Relaxed structures from a DFT study of the step O-H* + Hf(NEt2)4 → O-Hf(NEt2)3* + HNEt2 on α-cristobalite SiO2(101) with 4.9 single silanols per nm²

They can include metastable forms, forms that only their symmetry keeps from distorting, and reference structures, such as a clean host or a free molecule. Many lattices were held, and may come from another functional. Learned potentials proposed many of the starting structures, and made any amorphous part.

A slab (12 C, 45 H, 1 Hf, 3 N, 64 O and 32 Si atoms), relaxed in r2SCAN+rVV10 with the first 40 atoms held:
157
Lattice="12.8567 0 0 -2.0524 12.6918 0 0 0 24" pbc="T T F"
H 7.08 2.814 4.75
H 3.353 5.987 4.75
H -0.375 9.16 4.75
H 8.755 12.333 4.75
H 1.73 0.184 5.224
H 10.859 3.357 5.224
H 7.132 6.53 5.224
H 3.405 9.703 5.224
O 5.86 1.102 6.082
Si 6.589 2.542 6.105
O 2.133 4.275 6.082
Si 2.862 5.715 6.105
O 11.262 7.448 6.082
Si -0.866 8.888 6.105
O 7.535 10.621 6.082
Si 8.264 12.061 6.105
O 9.266 0.518 6.524
O 5.539 3.691 6.524
O 1.812 6.864 6.524
O 10.942 10.037 6.524
Si 2.254 0.294 6.593
O 0 2.816 6.648
Si 11.383 3.467 6.593
O 9.129 5.989 6.648
Si 7.656 6.64 6.593
O 5.402 9.162 6.648
Si 3.929 9.813 6.593
O 1.675 12.335 6.648
O 2.383 1.84 7.04
O 11.512 5.013 7.04
O 7.785 8.186 7.04
O 4.058 11.358 7.04
Si 5.232 0.017 7.095
Si 1.505 3.19 7.095
Si 10.634 6.363 7.095
Si 6.907 9.536 7.095
O 7.806 2.577 7.164
O 4.078 5.75 7.164
O 0.351 8.923 7.164
O 9.48 12.096 7.164
Si 9.108 1.72 7.604
O 10.408 2.677 7.617
Si 5.379 4.892 7.603
O 6.68 5.85 7.615
Si 1.651 8.063 7.601
O 2.953 9.022 7.615
Si 10.782 11.238 7.604
O -0.776 12.197 7.615
O 5.216 0.691 8.558
O 1.521 3.829 8.575
O 10.653 7.002 8.576
O 6.91 10.188 8.575
O 8.936 1.142 9.108
O 5.203 4.313 9.101
O 1.47 7.45 9.085
O 10.593 10.657 9.1
Si 4.533 0.461 10.001
O 0.056 2.185 10.011
Si 0.847 3.601 10.019
O 9.183 5.351 9.998
Si 9.976 6.766 10.015
O 5.459 8.527 9.992
Si 6.251 9.938 10.023
O 1.7 11.738 9.976
O -0.171 4.818 10.335
O 8.956 7.975 10.343
O 3.546 1.679 10.377
O 5.227 11.132 10.398
Si 9.407 1.366 10.644
Si 5.663 4.543 10.638
Si 1.935 7.709 10.616
Si 11.082 10.867 10.633
O 10.87 0.757 10.935
O 7.128 3.923 10.92
O 3.401 7.095 10.909
O 2.063 9.284 10.912
O -0.31 10.251 10.884
O 9.51 2.932 11.014
O 5.796 6.114 10.987
O -1.665 12.436 11.001
O 5.746 0.487 11.076
Si 12.427 1.127 11.148
Si 8.676 4.309 11.139
Si 4.95 7.48 11.129
O 7.417 9.964 11.144
Si 1.243 10.667 11.122
O 1.991 3.636 11.157
O 11.129 6.789 11.151
Si 3.323 2.793 11.548
Si -0.391 5.938 11.488
Si 8.741 9.099 11.491
Si 4.992 12.318 11.466
O 8.338 0.584 11.584
O 4.597 3.797 11.591
O 0.87 6.948 11.575
O 10.014 10.089 11.575
O 1.583 11.288 12.548
O -0.172 1.782 12.619
O 8.918 4.982 12.606
O 5.188 8.151 12.597
H 0.75 1.777 12.924
H 9.835 4.96 12.918
O -0.726 5.217 12.913
H 6.109 8.173 12.898
O 8.391 8.383 12.916
O 4.585 11.709 12.943
H 6.099 1.631 13.022
O 2.997 2.134 12.978
H -0.301 4.37 13.09
H 8.77 7.511 13.076
H 4.933 10.855 13.24
H 2.613 8.668 13.366
H 3.706 1.682 13.555
H -1.036 10.347 13.779
H -0.111 12.676 13.947
H 10.56 11.579 13.96
C 5.97 1.892 14.073
H 5.644 2.943 14.064
H 8.052 2.417 14.224
Hf 2.471 11.7 14.285
C 2.296 8.465 14.392
H 2.11 7.391 14.472
C -1.457 11.092 14.461
N 4.875 1.073 14.628
H 1.347 8.983 14.572
H 6.417 10.732 14.741
H 7.697 0.781 14.789
C 7.324 1.808 14.769
C -0.4 12.119 14.848
H 4.281 8.319 15.161
N 3.645 10.332 15.26
H 11.005 10.567 15.335
C 3.374 8.905 15.365
N 0.812 11.543 15.431
H 1.211 0.175 15.527
H 6.186 9.222 15.638
C 6.125 10.31 15.709
H 7.282 2.184 15.793
H 4.426 2.768 15.791
H 3.225 1.484 15.863
C 4.304 1.676 15.851
C 4.73 10.776 16.129
H 4.726 11.873 16.169
H 3.072 8.661 16.399
H 6.872 10.636 16.439
H 0.033 9.871 16.467
C 0.6 10.797 16.663
H 1.582 10.48 17.027
C 4.889 1.172 17.166
H 5.959 1.368 17.243
H 4.536 10.437 17.161
H 4.733 0.093 17.266
H -1.152 11.8 17.494
C -0.116 11.578 17.761
H 4.395 1.658 18.014
H 0.391 12.525 17.964
H -0.133 10.994 18.685

A slab (12 C, 45 H, 1 Hf, 3 N, 64 O and 32 Si atoms), relaxed in rev-vdW-DF2 with the first 40 atoms held:
157
Lattice="12.8567 0 0 -2.0524 12.6918 0 0 0 24" pbc="T T F"
H 7.08 2.814 4.75
H 3.353 5.987 4.75
H -0.375 9.16 4.75
H 8.755 12.333 4.75
H 1.73 0.184 5.224
H 10.859 3.357 5.224
H 7.132 6.53 5.224
H 3.405 9.703 5.224
O 5.86 1.102 6.082
Si 6.589 2.542 6.105
O 2.133 4.275 6.082
Si 2.862 5.715 6.105
O 11.262 7.448 6.082
Si -0.866 8.888 6.105
O 7.535 10.621 6.082
Si 8.264 12.061 6.105
O 9.266 0.518 6.524
O 5.539 3.691 6.524
O 1.812 6.864 6.524
O 10.942 10.037 6.524
Si 2.254 0.294 6.593
O 0 2.816 6.648
Si 11.383 3.467 6.593
O 9.129 5.989 6.648
Si 7.656 6.64 6.593
O 5.402 9.162 6.648
Si 3.929 9.813 6.593
O 1.675 12.335 6.648
O 2.383 1.84 7.04
O 11.512 5.013 7.04
O 7.785 8.186 7.04
O 4.058 11.358 7.04
Si 5.232 0.017 7.095
Si 1.505 3.19 7.095
Si 10.634 6.363 7.095
Si 6.907 9.536 7.095
O 7.806 2.577 7.164
O 4.078 5.75 7.164
O 0.351 8.923 7.164
O 9.48 12.096 7.164
Si 9.109 1.715 7.626
O 10.418 2.678 7.649
Si 5.38 4.887 7.625
O 6.69 5.851 7.647
Si 1.652 8.059 7.624
O 2.962 9.022 7.647
Si 10.783 11.233 7.626
O -0.766 12.197 7.648
O 5.217 0.69 8.576
O 1.528 3.842 8.585
O 10.658 7.014 8.586
O 6.915 10.196 8.587
O 8.924 1.127 9.137
O 5.187 4.295 9.131
O 1.454 7.44 9.118
O 10.578 10.644 9.131
Si 4.531 0.454 10.031
O 0.074 2.153 10.018
Si 0.845 3.595 10.034
O 9.189 5.329 10.008
Si 9.968 6.764 10.03
O 5.463 8.504 10.006
Si 6.241 9.936 10.039
O 1.715 11.707 10.019
O -0.208 4.802 10.347
O 3.516 1.668 10.4
O 8.922 7.969 10.353
O 5.191 11.128 10.405
Si 9.422 1.339 10.681
Si 5.674 4.513 10.676
Si 1.943 7.677 10.66
Si 11.091 10.836 10.674
O 7.143 3.863 10.941
O 3.415 7.031 10.931
O -0.299 10.185 10.908
O 10.89 0.702 10.956
O 5.843 6.091 11.037
O 2.106 9.255 10.992
O 5.745 0.514 11.125
O 9.559 2.913 11.067
O -1.617 12.41 11.064
Si 12.45 1.105 11.184
O 1.984 3.658 11.194
Si 8.693 4.288 11.173
O 11.12 6.81 11.186
Si 4.965 7.455 11.165
O 7.405 9.987 11.183
Si 1.253 10.637 11.181
Si -0.411 5.918 11.524
Si 8.721 9.087 11.529
Si 4.983 12.305 11.507
O 8.352 0.56 11.642
Si 3.307 2.781 11.594
O 0.876 6.911 11.633
O 10.017 10.064 11.636
O 4.607 3.773 11.653
O 8.92 4.988 12.647
O 5.192 8.144 12.641
O 1.552 11.272 12.623
O -0.164 1.794 12.658
O -0.78 5.176 12.948
H 6.124 8.155 12.946
H 0.769 1.788 12.97
O 2.956 2.111 13.028
H 9.848 4.962 12.965
O 8.341 8.347 12.951
O 4.568 11.674 12.987
H 6.07 1.622 13.111
H -0.385 4.297 13.1
H 8.7 7.449 13.089
H 4.911 10.798 13.258
H 2.57 8.616 13.469
H 3.673 1.663 13.627
H -1.101 10.241 13.941
H -0.198 12.598 14.03
H 10.475 11.471 14.123
C 5.951 1.875 14.175
H 5.644 2.942 14.182
H 8.052 2.363 14.306
Hf 2.433 11.683 14.375
C 2.273 8.415 14.511
H 2.109 7.33 14.603
C -1.516 11.003 14.621
N 4.833 1.07 14.723
H 1.31 8.919 14.704
H 6.394 10.752 14.835
H 7.674 0.716 14.866
C 7.314 1.758 14.86
C -0.463 12.058 14.959
H 4.282 8.302 15.251
N 3.617 10.317 15.358
C 3.363 8.882 15.467
H 10.968 10.49 15.523
N 0.775 11.516 15.535
H 1.147 0.132 15.631
H 6.191 9.234 15.752
C 6.107 10.33 15.814
C 4.253 1.683 15.944
H 7.294 2.128 15.896
H 4.342 2.786 15.857
H 3.173 1.457 15.967
C 4.7 10.775 16.231
H 4.681 11.88 16.273
H 3.078 8.636 16.516
H 6.852 10.679 16.548
H 0.034 9.843 16.617
C 0.596 10.786 16.79
H 1.597 10.484 17.142
C 4.862 1.23 17.273
H 4.507 10.43 17.272
H 4.752 0.14 17.4
H 5.931 1.477 17.351
H -1.158 11.799 17.639
C -0.11 11.575 17.896
H 4.341 1.718 18.115
H 0.403 12.529 18.097
H -0.118 10.986 18.827

A slab (12 C, 45 H, 1 Hf, 3 N, 64 O and 32 Si atoms), relaxed in PBEsol with the first 40 atoms held:
157
Lattice="12.8567 0 0 -2.0524 12.6918 0 0 0 24" pbc="T T F"
H 7.08 2.814 4.75
H 3.353 5.987 4.75
H -0.375 9.16 4.75
H 8.755 12.333 4.75
H 1.73 0.184 5.224
H 10.859 3.357 5.224
H 7.132 6.53 5.224
H 3.405 9.703 5.224
O 5.86 1.102 6.082
Si 6.589 2.542 6.105
O 2.133 4.275 6.082
Si 2.862 5.715 6.105
O 11.262 7.448 6.082
Si -0.866 8.888 6.105
O 7.535 10.621 6.082
Si 8.264 12.061 6.105
O 9.266 0.518 6.524
O 5.539 3.691 6.524
O 1.812 6.864 6.524
O 10.942 10.037 6.524
Si 2.254 0.294 6.593
O 0 2.816 6.648
Si 11.383 3.467 6.593
O 9.129 5.989 6.648
Si 7.656 6.64 6.593
O 5.402 9.162 6.648
Si 3.929 9.813 6.593
O 1.675 12.335 6.648
O 2.383 1.84 7.04
O 11.512 5.013 7.04
O 7.785 8.186 7.04
O 4.058 11.358 7.04
Si 5.232 0.017 7.095
Si 1.505 3.19 7.095
Si 10.634 6.363 7.095
Si 6.907 9.536 7.095
O 7.806 2.577 7.164
O 4.078 5.75 7.164
O 0.351 8.923 7.164
O 9.48 12.096 7.164
Si 9.111 1.719 7.621
O 10.416 2.679 7.636
Si 5.381 4.889 7.618
O 6.687 5.851 7.635
Si 1.654 8.061 7.62
O 2.96 9.023 7.635
Si 10.784 11.236 7.622
O -0.767 12.195 7.636
O 5.209 0.667 8.581
O 1.532 3.84 8.578
O 10.67 7.007 8.581
O 6.892 10.187 8.59
O 8.949 1.162 9.146
O 5.203 4.303 9.124
O 1.471 7.469 9.124
O 10.585 10.672 9.135
Si 4.533 0.462 10.041
O 0.073 2.161 10.005
Si 0.847 3.596 10.021
O 9.158 5.354 9.987
Si 9.969 6.767 10.015
O 5.419 8.541 10.029
Si 6.232 9.947 10.051
O 1.709 11.726 10.073
O -0.204 4.803 10.317
O 8.945 7.989 10.314
O 3.531 1.686 10.389
O 5.217 11.156 10.446
Si 9.412 1.396 10.694
Si 5.649 4.543 10.673
Si 1.916 7.699 10.677
Si 11.062 10.867 10.686
O -0.328 10.241 10.949
O 10.878 0.792 11.019
O 7.121 3.927 10.985
O 5.797 6.121 11.013
O 3.387 7.083 10.989
O 2.044 9.27 11.034
O 5.751 0.538 11.122
O 9.518 2.967 11.082
O -1.675 12.435 11.088
Si 12.448 1.156 11.202
O 1.983 3.666 11.174
Si 8.67 4.346 11.178
O 11.11 6.792 11.174
Si 4.942 7.488 11.187
O 7.407 9.973 11.176
Si 1.223 10.665 11.226
Si -0.423 5.899 11.501
Si 8.721 9.073 11.508
Si 4.988 12.343 11.527
O 8.346 0.607 11.645
Si 3.299 2.788 11.583
O 4.584 3.795 11.64
O 0.849 6.905 11.623
O 9.997 10.072 11.635
O -0.096 1.872 12.646
O 8.946 5.079 12.626
O 5.232 8.137 12.662
O 1.531 11.281 12.674
H 0.861 1.888 12.898
O -0.8 5.13 12.904
H 9.893 5.053 12.898
H 6.187 8.17 12.898
O 8.346 8.287 12.901
O 2.932 2.113 13.002
H -0.457 4.218 12.998
H 8.651 7.357 12.963
O 4.55 11.766 13.017
H 5.99 1.656 13.135
H 4.924 10.938 13.381
H 2.621 8.704 13.511
H 3.649 1.661 13.656
H -1.133 10.305 14.017
H 5.496 3.008 14.137
H -0.211 12.655 14.145
C 5.822 1.947 14.186
H 10.459 11.536 14.275
H 7.904 2.472 14.392
Hf 2.401 11.737 14.403
H 2.267 7.387 14.646
C 2.378 8.48 14.564
N 4.697 1.151 14.708
C -1.52 11.051 14.732
H 1.401 8.939 14.802
C 7.147 1.877 14.932
H 7.523 0.841 14.994
H 6.381 11.03 15.052
C -0.454 12.084 15.065
H 4.417 8.467 15.228
N 3.626 10.43 15.393
C 3.471 8.989 15.482
H 10.991 10.514 15.632
N 0.786 11.523 15.595
H 1.179 0.143 15.771
H 4.141 2.869 15.787
H 3.019 1.503 15.92
C 4.092 1.765 15.905
H 7.077 2.286 15.953
H 6.205 9.512 15.978
C 6.055 10.604 16.019
C 4.606 10.964 16.327
H 4.512 12.069 16.353
H 3.239 8.713 16.538
H 0.05 9.819 16.616
C 0.625 10.751 16.817
H 6.73 11.003 16.794
H 1.631 10.422 17.135
C 4.694 1.37 17.247
H 5.754 1.653 17.336
H 4.615 0.279 17.401
H 4.359 10.619 17.358
H -1.098 11.758 17.716
C -0.053 11.499 17.958
H 4.145 1.861 18.07
H 0.48 12.435 18.198
H -0.072 10.871 18.864
